Computed values

According to PBE+D3(BJ), V substituting for W (next to 1 Se and 5 Te) in WSeTe (Cm) (1 in 8) has a substitution energy E_sub of -0.40 eV.

According to GGA-PBE, SnGe (F-43m) has a V/N of 29.9 A^3/atom.

At the r2SCAN+D3(BJ) level, a bromine-for-tellurium substitution (BrTe) in tetragonal HfSiTe (hafnium silicon telluride) (P4/nmm, #129) (substitution level 1/8) shows a mean density of states in a window of roughly ±0.4 eV centred on EF of 0.219 states/eV per atom.

According to GGA-PBEsol, the (100) surface of tetragonal AlGa2AsSb2 (I-4m2, #119) (t_film = 10.7 Å) has a surface formation energy of 0.40 J/m^2.

At the PBE+D3 level, the (110) surface of cubic AlN (aluminum nitride) (F-43m, #216) (t_film = 12.4 Å) shows an EA of 2.94 eV. Measurements on AlN (phase not stated) find an electron affinity of 1.9 eV (clean surface, approximate).

At the PBE+D3 level, γ-copper(I) bromide (F-43m, #216) shows a calculated E_gap of 0.44 eV. In the lab, CuBr (F-43m) shows a band gap of 2.94 eV (cubic, 293 K).

According to HSE06@PBE, trigonal HfAl2CdO6 (P-3m1, #164) has a calculated E_gap of 3.41 eV.

At the GGA-PBEsol level, a fluorine-for-oxygen substitution (FO) in MgO (magnesium oxide) (substitution level 1/16) (remark: doubtful) shows a net magnetic moment of the simulation cell (spin only) of 0.334 Bohr magnetons and a largest single-site spin moment (m_max) of 0.006 Bohr magnetons.

According to SevenNet-l3i5 (machine-learned potential), rhombohedral B2NP (R3m, #160) (remark: doubtful: it relaxed to a cell whose proportions differ from the given one's by over 8%) has a ΔEf of -0.32 eV per atom.

According to r²SCAN, monoclinic Sn4S6TeSe (Cm, #8) has an electron effective mass m* of 0.36 mₑ.

According to r2SCANh, willemite-II silicon nitride has a calculated largest spacing between adjacent energy levels near the Fermi level of 5.528 eV and a calculated E_gap (HOMO-LUMO) of 5.528 eV. When Si3N4 (amorphous) is measured, the band gap is 5.0 eV (approximate value).

At the GGA-PBE level, a neutral oxygen-site vacancy (VO) in tetragonal HfSiO4 (hafnium silicate) (I-4m2, #119) (biaxially strained by +1% in the (001) plane (ordered-cell indices), supercell of 24 atoms) shows a maximum change in position of a host atom of 0.322 angstrom.